First-principles data

Within WC, magnesium zinc aluminum oxide (MgZnAl4O8) (space group F-43m, #216) is found to have a calculated smallest direct gap of 4.309 eV.
Within DFT (LDA), ordered In0.5Sc0.5N (space group P4/mmm, #123) is found to have a lowest optical phonon at the zone centre (negative if imaginary) of 149.1 cm⁻¹.
HfSi3C4 (space group P3m1, #156) was studied in DFT-PBEsol, where its density equals 5.543 g/cm³, its mean distance to the nearest neighbour equals 1.919 Å, its lattice constant a equals 3.188 Å, its lattice constant c equals 10.58 Å and its mean distance from the Hf site to its 4 nearest neighbours equals 2.098 Å.
La3Si2 (space group P4/mbm) was studied in DFT-PBE, where its lattice constant a equals 7.929 Å, its lattice constant c equals 4.441 Å, its density equals 5.625 g/cm³, its mean distance to the nearest neighbour equals 2.908 Å, its shortest distance from Si to its first shell of neighbours equals 2.450 Å and its longest distance from Si to its first shell of neighbours equals 2.450 Å. As measured, La3Si2 (P4/mbm) has a = 7.87, c = 4.5 Å and a density of 5.633 g/cm³ (X-ray).
Within revPBE, scandium indium oxide (ScInO3) (space group R32, #155) (-1% isotropic strain within the (0001) plane) is found to have a calculated band gap of 3.14 eV.
the Ta-Ni compound Ta2Ni (space group I4/mcm, #140) (in the Zr2Ni lattice) was studied in TPSS, where its calculated band gap equals 0.00 eV. In experiments on unstrained Ta2Ni (C16, I4/mcm), the band gap is 0 eV (a metal, no gap).
Within DFT-PBEsol, the Nb-Pt-Ni compound NbPtNi (space group Imm2, #44) is found to have a density of states within about 0.2 eV of the Fermi level of 0.691 states/eV per atom and a mean Fermi velocity of 4.511 10⁵ m/s.
Within DFT-PBE, TiFePt3Ni3 (space group P-4m2) is found to have a volume of 13.4 Å³ per atom.
Within DFT (LDA), double perovskite Cs2NaYCl6 (external pressure of 1.5 GPa) is found to have a mean electron mass of 1.29 electron masses.
Within DFT (LDA), antiperovskite Ca3SnO (space group Pm-3m, #221) (+2.25% axial strain along [001] at fixed cross-section) is found to have a calculated band gap of 0.00 eV.
molybdenum tantalum arsenide (MoTaAs3) (space group C2/m, #12) was studied in DFT-PBE, where its shortest distance from Mo to its first shell of neighbours equals 2.534 Å and its longest distance from Mo to its first shell of neighbours equals 2.626 Å.
Within DFT-PBEsol, the W-Pt compound WPt2 (space group Immm, #71) is found to have a volume of 15.0 Å³ per atom.